Calculated properties

Calculations on EuHIO [C2/m] with r2SCAN shifted to the HSE06 gap yield a static refractive index n(0) of 1.89, an optical dielectric constant of 3.56, an optical constant n at 589 nm of 1.96, a long-wavelength birefringence of 0.017, a birefringence value (Δn) at λ = 589 nm of 0.012 and a direct-transition absorption onset at α = 1 × 10⁴ cm⁻¹ of 3.10 eV.